{"compound": "Al6 O12 S1 Sr4", "space_group": "I-43m", "system": "Sn_Al, 1 in 12", "method": "MACE-MPA-0+D3(BJ) (machine-learned potential)", "substitution energy [eV]": 5.3}